First-principles data

Q: What does HSE06 give for the Y_Zr–Hf_Zr pair in monoclinic zirconia (charge +1, spin 1, about C1 symmetry, nucleus: Zr with 7 O at 2.09 to 2.18 Å, 2.18 Å from the atom with the most spin) (remark: the sign means little, as η is near 1)?
A: The quadrupole coupling eQVzz/h of ⁹¹Zr is 22.9 MHz and the field-gradient asymmetry η is 0.94.

Task: estimate the r2SCAN on HSE06 geometries result for Ga on Hf's site next to La on Zr's site in HfZrO4 [Pc] (polar orthorhombic phase, Hf and Zr in alternate (001) planes, charge -1, spin 1/2, about C1 symmetry, nucleus: Zr with 7 O at 2.05 to 2.30 Å, 2.15 Å from the atom with the most spin) (remark: this charge is never the stable one).
Answer: quadrupole coupling eQVzz/h of ⁹¹Zr 35.9 MHz and net spin on the atom (in its Voronoi cell) -0.017 electrons

Task: estimate the HSE06 result for La on Zr's site next to interstitial H in ZrSiO4 [I41/amd] (charge +1, spin 1/2, about C1 symmetry, nucleus: Zr with 8 O at 2.06 to 2.30 Å, 2.22 Å from the atom with the most spin) (remark: this charge is never the stable one).
Answer: quadrupole coupling eQVzz/h of ⁹¹Zr -22.9 MHz, field-gradient asymmetry η 0.29, net spin on the atom (in its Voronoi cell) -0.014 electrons, net s spin on the atom (in its PAW sphere) -0.002 electrons, net p spin on the atom (in its PAW sphere) -0.001 electrons and net d spin on the atom (in its PAW sphere) -0.009 electrons

Task: estimate the r2SCAN on HSE06 geometries result for the Oᵢ–Zr_Ga pair in beta-gallium oxide [C2/m, no. 12] (charge 0, spin 1/2, on the Ga site with 6 O at a mean 2.00 Å, about C1 symmetry, nucleus: Zr with 7 O at 2.05 to 2.24 Å, part of the defect, 2.08 Å from the atom with the most spin) (remark: this charge is never the stable one).
Answer: quadrupole coupling eQVzz/h of ⁹¹Zr -32.9 MHz and net spin on the atom (in its Voronoi cell) -0.013 electrons

Q: What does DD-PBE0 on HSE06 geometries give for the Zr_Al–Mg_Al pair in α-alumina [R-3c, no. 167] (charge -1, spin 1/2, about C1 symmetry, nucleus: Zr with 6 O at 1.97 to 2.21 Å, part of the defect and with the most spin) (remark: not checked against measurements)?
A: The quadrupole coupling eQVzz/h of ⁹¹Zr is -44.7 MHz.

Task: estimate the r2SCAN on HSE06 geometries result for the Kᵢ–Zr_Si pair in α-quartz silica (charge 0, spin 1/2, about C1 symmetry, nucleus: Zr with 4 O at 1.98 to 2.03 Å, part of the defect and with the most spin) (remark: not checked against measurements; this charge is never the stable one).
Answer: quadrupole coupling eQVzz/h of ⁹¹Zr -63.9 MHz

Task: estimate the HSE06 result for the Zr_La–F_O pair in A-type lanthanum oxide (charge +1, spin 1/2, on the O site with 6 La at a mean 2.73 Å, about C1 symmetry, nucleus: Zr with 5 O at 2.06 to 2.16 Å, part of the defect and with the most spin) (remark: not checked against measurements).
Answer: quadrupole coupling eQVzz/h of ⁹¹Zr -68.9 MHz and field-gradient asymmetry η 0.49

Q: What does PBEsol on HSE06 geometries give for the Nᵢ–Zr_Hf pair in baddeleyite-type hafnium oxide (charge 0, spin 1/2, about C1 symmetry, nucleus: Zr with 7 O at 2.05 to 2.32 Å and 1 N at 2.73 Å, part of the defect, 2.73 Å from the atom with the most spin) (remark: this charge is never the stable one)?
A: The quadrupole coupling eQVzz/h of ⁹¹Zr is -40.4 MHz and the net spin on the atom (in its Voronoi cell) is 0.010 electrons.